DFT results

α-germanium selenide (space group Pnma), $\mathrm{Li_{i}}$ / r2SCAN+rVV10 (remark: this charge state isn't settled) / net atomic charge of Li from Bader analysis, defect charge state +1 0.87 e / net atomic charge of Li from Bader analysis, defect charge state -1 0.87 e